Calculated properties

| Compound | Space group | Case | Functional | Remark | Unstable stacking-fault energy, also relaxed sideways [mJ/m²] |
|---|---|---|---|---|---|
| tetragonal SnO$_{2}$ (tin dioxide) | P4$_{2}$/mnm | slip on (010) with slip vector [001], interlayer distance across the slip plane: 0.92 Å | LDA on r²SCAN geometries | not checked against measurements | 2529 |